Computed values

When Pb$_{4}$GaTaO$_{8}$ [Cmmm] (4 GPa) is calculated with HSE06, the theoretical smallest direct gap is 2.629 eV and the hole mass (harmonic mean over directions) is 0.482 m_e.
We ran r2SCAN on In$_{2}$Al$_{4}$As$_{3}$P$_{3}$ [P3m1] and found that its elastic constant C13 is 39.12 GPa, its elastic constant C33 is 152.0 GPa, its elastic constant C44 is 35.85 GPa, its Poisson's ratio (Hill average) is 0.268, its Vickers hardness (empirical estimate) is 6.253 GPa and its longitudinal speed of sound in a polycrystal is 5.803 km/s.
We ran r2SCAN on Ba$_{3}$Mg$_{2}$Cu$_{2}$Sb$_{4}$ [P$\bar{3}$m1] and found that its electron effective mass is 0.63 electron masses.
We ran rev-vdW-DF2+SOC on TaVS$_{2}$Se$_{2}$ [R3m] and found that its density of states within about 0.2 eV of the Fermi level is 0.653 states/eV per atom, its largest spin moment on one atom is 0.738 μB and its largest orbital moment on one atom, in size is 0.005 μB.
We ran PBEsol on BaAg2MnS4 [I222] and found that its theoretical band gap is 0.0 eV.
When Pd2Si5GeP4 [P1] is calculated with HSE06, the theoretical band gap is 0.4 eV.
When Ta$_{2}$SiSeTe [P3m1] (+2% [1$\bar{1}$00] uniaxial strain) is calculated with r2SCAN+D3(BJ), the mean transverse strain is -0.465 %.
We ran HSE06+D3 on β-oxygen (O) (+1% (0001) biaxial strain) and found that its magnetic moment is 1.0 μB per atom.
We ran vdW-DF-cx on SrCuO$_{2}$ [Cmmm] (in the SrAgO$_{2}$ lattice) and found that its density of states within about 0.2 eV of the Fermi level is 0.601 states/eV per atom.
When 1T-tantalum disulfide is calculated with HSE06+D3(BJ), the density of states within about 0.2 eV of the Fermi level is 0.380 states/eV per atom and the mean Fermi velocity is 6.772 10⁵ m/s.
We ran LDA on ZrPtSb [Pnma] (remark: doubtful: it includes the strain energy of another functional's geometry) and found that its formation energy is -0.7 eV per atom.
We ran evGW0@r2SCAN on CsYHgSe3 [Cmcm] and found that its theoretical smallest direct gap is 2.727 eV. Experiment gives CsYHgSe3 (Cmcm) a band gap of 2.54 eV (orthorhombic, single crystal, (001) face, measured on (001) crystal face).
When MgGeO3 [P21/m] (+3% uniaxial strain along [010]) is calculated with r2SCAN+D3(BJ), the electron effective mass is 0.38 electron masses.
We ran PBEsol on CaIr$_{2}$Ga$_{2}$ [P4/mbm] and found that its volume is 16 Å³ per atom.
We ran optB88-vdW on SrAgAl$_{3}$Ga$_{3}$ [P4mm] (-1% (100) biaxial strain) (remark: doubtful) and found that its density of states within about 0.2 eV of the Fermi level is 0.239 states/eV per atom.
When MoC [P63/mmc] is calculated with r2SCAN, the longitudinal speed of sound in a polycrystal is 7.408 km/s, the transverse speed of sound in a polycrystal is 3.530 km/s and the elastic Debye temperature is 516.6 K. When MoC (phase not stated) is measured, the Debye temperature is 620 K.